Computed values

crystal; case; method; remark; result
luzonite-type Ga0.75Al0.25As; arsenic-site bismuth (Bi_As), ordered alloy, chemical potentials referenced to the elemental phases; HSE06; not checked against measurements; "E_form (E_F at midgap) 1.41 eV; favoured charge state with the Fermi energy at the middle of the band gap 0.00 e; formation energy in the 0 charge state with the Fermi level at the valence band maximum 1.41 eV"
ZnO (wurtzite), Na content 8.33% and Ga content 8.33% of cation sites; zero stress, one Zn40Na4Ga4O48 SQS supercell, coherent switching path through the planar layered-hexagonal structure; r²SCAN+rVV10; -; "transition-state volume per cation 22.77 Å³; lattice parameter ratio c/a of the transition-state structure 1.321; calculated band gap (at the transition state) 1.27 eV"
a free-standing (001) film of 6 cation layers cut from polar orthorhombic (Pca21) ZrO2; polar axis c, 1×2 cell, with 2 × (OH⁻ added on the positive face and H⁺ added on the negative face), doped with 2 Dy for Zr and 1 O vacancy per 53 Å² cell, dopants in the middle layers; PBEsol on r²SCAN+rVV10 geometries; "not checked against measurements; the doped film is only metastable; includes a rearrangement of a face"; E_sol(Dy) per Dy, bixbyite Dy2O3 absorbed, monoclinic ZrO2 expelled -0.150 eV per Dy
H interstitial near the Si2N2O–Si(001) interface; bonded to 1 Si (charge +1) or 1 Si (charge -1), 1.0 Å into Si from interface 1; r2SCAN; "one site in one model; a metastable level in HSE06; its depth differs with its charge; the same calculation in HSE06 missed its lab check"; trap energy E_T − E_V for the 0/-1 transition, referenced to the Si valence band 0.61 eV